Simulation summary

With DFT-LDA, we obtain for In1 Pa1 (space group P4/mmm, no. 123) an atomic volume of 22.7 A^3/atom.